Calculations on Ir(acac)(CO)<sub>2</sub>* → Ir(acac)(CO)* + CO* on Ir(211) with 5.5 H per nm² preadsorbed (1.82 nm² cell, acac: acetylacetonate) with harmonic transition-state theory on rev-vdW-DF2 (remark: this method missed its lab check on clean surfaces' barriers; an adsorbed state may be short-lived; may be too fast, as any rise to the separated fragments isn't counted) yield a base-10 logarithm of the forward reaction rate constant in s⁻¹ at 200 °C of 12.6, a base-10 logarithm of the forward reaction rate constant in s⁻¹ at 300 °C of 12.6 and a base-10 logarithm of the forward reaction rate constant in s⁻¹ at 400 °C of 12.6.

Calculations on Be incorporated on the In sublattice in indium(III) phosphide (InP) (ground-state structure at each charge state q) with DD-r2SCAN yield a relaxation volume for q = -1, E<sub>F</sub> at the VBM of -24.8 Å^3, a charge-state -1 relaxation volume, Fermi level pinned to the conduction band edge of -38.8 Å^3, a rate of change of the formation energy with equibiaxial tensile strain in (001), charge -1, Fermi level at the top of the valence band of 100 meV/% and a linear coefficient of E<sub>f</sub>(ε) for uniaxial stress in the [110] direction, ε > 0 in tension, charge state -1, ε<sub>F</sub> at the VBM of 50 meV/%.